First-principles data

Calculations on subsurface interstitial H under the Ru(10-10) surface (the most weakly bound atom of an adsorbed layer of 10.1 H atoms/nm² (7 per cell), with the others left on the surface, most stable site 2.15 to 4.3 Å deep) with rev-vdW-DF2 yield a frequency ν of the softest of the three localized H modes with the host held fixed of 829 1/cm, a H vib. freq. (fixed host, 2nd highest of 3 modes) of 943 1/cm and a H local vibrational mode (LVM) frequency, highest of three, host frozen of 973 1/cm.

Calculations on one additional H atom incorporated in an amorphous Ti$_{47}$N$_{33}$O$_{20}$ matrix (most stable site in one supercell, with Ti atoms at 1.80, 1.82 and 1.93 Å) with r2SCAN (remark: a learned potential made the glass) yield a frequency of the lowest of three localized H vibrations with the host held fixed of 820 1/cm, an intermediate of the three vibrational eigenfrequencies of the H atom in a static host of 1425 1/cm and a ν$_{max}$ of the three H modes (host fixed) of 1609 1/cm.

With rev-vdW-DF2, we obtain for a subsurface H interstitial in TiSi(210) (Si/Ti termination) (axes b < c < a, the most weakly bound atom of an adsorbed layer of 10.3 H atoms/nm² (10 per cell), with the others left on the surface, most stable site up to 2.15 Å deep) a frequency ν of the softest of the three localized H modes with the host held fixed of 965 1/cm, a H vib. freq. (fixed host, 2nd highest of 3 modes) of 1024 1/cm and a H local vibrational mode (LVM) frequency, highest of three, host frozen of 1090 1/cm.

With rev-vdW-DF2, we obtain for the transition state for diffusion of H into the ferromagnetic Ni(111) surface (H loading 14.7 atoms/nm² (7 per cell), one atom—the most weakly bound—between its preferred sites ≤ 2.15 Å and 2.15–4.3 Å deep, rest of the layer on the surface) a lower of the two H vibrational frequencies perpendicular to the path (host atoms fixed) of 1659 1/cm and a ν$_⊥$(H) (higher of two modes perpendicular to the path, fixed host) of 1667 1/cm.